{"formula": "Al7 Ni1 Rh2 Ru4", "sg": "C2/m", "xc": "r2SCAN", "lattice parameter a [Å]": 12.56, "length of lattice vector b [Å]": 4.190, "lattice parameter c [Å]": 8.883, "density ρ [g cm⁻³]": 7.827, "average nearest-neighbour interatomic distance [Å]": 2.539, "angle between the a and c axes of the conventional cell [deg]": 128.9}